DFT results

| compound | symmetry | case | functional | D(E) averaged from about 0.4 eV below to about 0.4 eV above EF [states/eV per atom] |
|---|---|---|---|---|
| Sb2AsS2 | #12 | substitutional Al impurity at the S site (3-fold site), 8.33% Al doping | HSE06+D3(BJ) | 0.141 |
| ZrBi (001) surface | #198 | d_slab = 8.6 Å | r²SCAN | 0.586 |
| Pt5SSe4Te5 | P3m1 | neutral Cu interstitial, 45-atom cell | r2SCAN+rVV10 | 0.365 |
| V2WFe | #225 | substitutional Nb impurity at the vanadium site, on 1 of 16 sublattice sites | r2SCAN-L | 0.791 |
| Nb2W3Si3C8 | P3m1 | Ga substituting for Si (site 1 of 3), 16.7% Ga | HSE | 0.316 |
| ScZnIn | #157 | - | HSE12 | 0.449 |
| TiNbMnRu | #99 | - | HSE | 0.225 |
| MoN | P3m1 | - | HSE03 | 0.477 |